Calculated properties

silicon (100) surface in the 2×1 reconstruction with one chlorine atom bonded to each dimer atom, Ga atom (in C2H6Ga; bonded to 2 C, and to Cl of the surface) of reacted GaMe3 (split into C2H6ClGa (with Cl from the slab, with no bond to the surface) and CH3 (on Si)), coverage 0.85 per nm² | r2SCAN+rVV10 (remark: other products may be lower) | length of the Ga–C bond 1.94 Å | r(Ga_ads–Cl_surf) 2.18 Å | height along the surface normal, measured from the adsorbate-free slab's topmost heavy atom 2.8 Å